Simulation summary

At the DFT (r2SCAN) level, I on C's site in C (Fd-3m) (remark: this charge state isn't settled) shows a distance from the I atom to its nearest neighbour, C (charge 0) of 1.94 Å, a displacement of the I atom from the lattice site (charge 0) of 0.34 Å, a distance from the I atom to its nearest neighbour, C (charge -2) of 2.00 Å and a displacement of the I atom from the lattice site (charge -2) of 0.56 Å.